crystal, space group, case, measured, method, remark, result
WSTe, R3m, -, -, rev-vdW-DF2, -, unit-cell parameter a 3.352 Å; lattice parameter c 19.80 Å; ρ 8.883 g/cc; mean nearest-neighbour distance 2.535 Å; min. S–1NN distance 2.439 Å; maximum distance from S to its first-shell neighbors 2.439 Å
LaCuZnGa2, "I-4m2, #119", -, -, r²SCAN, -, unit-cell parameter a 4.287 Å; lattice parameter c 10.30 Å; ρ 7.146 g/cc; mean nearest-neighbour distance 2.666 Å
ordered Hg0.375Zn0.625S0.625Se0.375, "P3m1, #156", (0001) plane strained biaxially by +2.4%, -, r²SCAN, -, unit-cell parameter a 4.085 Å; lattice parameter c 26.25 Å; ρ 5.804 g/cc; mean nearest-neighbour distance 2.430 Å; min. Se–1NN distance 2.440 Å; maximum distance from Se to its first-shell neighbors 2.641 Å
CsNa2RhCl6, "R-3, #148", at 8 GPa, -, r²SCAN, -, unit-cell parameter a 6.162 Å; lattice parameter c 20.20 Å; ρ 3.708 g/cc; mean nearest-neighbour distance 2.448 Å; min. Rh–1NN distance 2.320 Å; maximum distance from Rh to its first-shell neighbors 2.320 Å
BaMgAl, I4/mmm, -, -, r²SCAN, -, unit-cell parameter a 4.870 Å; lattice parameter c 16.21 Å; ρ 3.259 g/cc; mean nearest-neighbour distance 3.147 Å
ordered Ta0.5Nb1.5Ni, "Amm2, #38", (100) plane strained biaxially by -1.6%, -, r²SCAN, -, unit-cell parameter a 3.657 Å; b 4.133 Å; lattice parameter c 12.13 Å; ρ 10.45 g/cc; mean nearest-neighbour distance 2.609 Å; min. Ni–1NN distance 2.599 Å
RuCoGa2, "C2/m, #12", -, -, r²SCAN, doubtful: two programs disagree under PBEsol, unit-cell parameter a 5.820 Å; b 5.822 Å
MnGaGe, "P4/nmm, #129", -, "a = 3.963, c = 5.895 Å (Cu2Sb type)", r²SCAN, -, unit-cell parameter a 4.013 Å; lattice parameter c 5.898 Å; ρ 6.899 g/cc; mean nearest-neighbour distance 2.525 Å; min. Ga–1NN distance 2.486 Å; maximum distance from Ga to its first-shell neighbors 2.839 Å